Calculations on the H-transfer step from adsorbed MoH₂ to the Mo(321) surface, MoH₂* → MoH* + H* with RPBE//rev-vdW-DF2 yield an activation barrier relative to the adsorbed reactant of 0.18 eV. Calculations on the H-transfer step from adsorbed CH₃C(CH₂)OH to the Rh(211) surface, CH₃C(CH₂)OH* → CH₃C(CH)OH* + H* with RPBE//rev-vdW-DF2 yield an activation barrier relative to the adsorbed reactant of 0.36 eV and a saddle-point energy with respect to the gaseous reactant of -0.34 eV. With r2SCAN+rVV10//rev-vdW-DF2, we obtain for the bond-breaking step that turns adsorbed CoH(PF₃)₂ into adsorbed Co(PF₃)₂ plus hydrogen adatom on Al/Co-terminated CoAl(110) (remark: the same calculation in rev-vdW-DF2 missed its lab check; the saddle has no imaginary mode on a rigid slab; the slab's lower magnetic state isn't used) an activation barrier relative to the adsorbed reactant of 0.19 eV. With rev-vdW-DF2, we obtain for cyclo[C(CH₂CH₃)CH₂CH₂CH₂CH₂CH₂]* + * → cyclo[C(CH₂CH₃)CH₂CH₂CH₂CH₂CH]* + H* over Ru(10-11) (remark: this method missed its lab check) an activation barrier relative to the adsorbed reactant of 0.13 eV. With rev-vdW-DF2, we obtain for SiClN(CH₃)₂* → SiN(CH₃)₂* + Cl* on the Mo/Si-terminated (110) surface of tetragonal MoSi₂ (remark: this method missed its lab check) an activation barrier relative to the adsorbed reactant of 0.37 eV. With rev-vdW-DF2, we obtain for breakdown of WO(C₂H₄)Cl₃ already adsorbed on tungsten (110) into WOCl₃* and C₂H₄* (remark: this method missed its lab check; a bond is so stretched that an adsorbate may be little more than its pieces; the barrier may be far too high, as the path may not begin at the reactant's lowest pose; only an estimate, as no saddle converged) an activation barrier relative to the adsorbed reactant of 1.25 eV. With RPBE//rev-vdW-DF2, we obtain for SiH₃* ⟶ SiH₂* + H* at the Si-terminated (011) facet of RhSi (MnP structure type, lattice constants b < a < c) an activation barrier relative to the adsorbed reactant of 0.20 eV. With rev-vdW-DF2, we obtain for the conversion of adsorbed MoO₂(NH₃)Cl to adsorbed MoO₂(HCl)(NH₂) on Mo/N-terminated β-Mo₂N(001) (remark: this method missed its lab check; only an estimate, as no saddle converged) an activation barrier relative to the adsorbed reactant of 1.61 eV. With RPBE//rev-vdW-DF2, we obtain for the dissociation of adsorbed CH₃CH₂CH₃ into adsorbed CH₃CHCH₃ and H on Si/Ti-terminated C54 TiSi₂(131) (a < b < c setting) an activation barrier relative to the adsorbed reactant of 1.17 eV and a saddle-point energy with respect to the gaseous reactant of 1.13 eV. Calculations on the surface reaction SiBr₂Cl₂(a) → SiBr₂Cl(a) + Cl(a) on the Si termination of TiSi(210) (unit cell axes b < c < a) with rev-vdW-DF2 (remark: this method missed its lab check; only an estimate, as no saddle converged) yield an activation barrier relative to the adsorbed reactant of 0.29 eV and a saddle-point energy with respect to the gaseous reactant of -0.44 eV. With r2SCAN+rVV10//rev-vdW-DF2, we obtain for the reaction N2H4* → 2 NH2* on Ir(111) (remark: the same calculation in rev-vdW-DF2 missed its lab check) an activation barrier relative to the adsorbed reactant of 0.32 eV and a saddle-point energy with respect to the gaseous reactant of -1.67 eV. Calculations on CH₂OH(a) → CH₂(a) + OH(a), TiN(100), N/Ti termination with RPBE//rev-vdW-DF2 yield an activation barrier relative to the adsorbed reactant of 0.74 eV.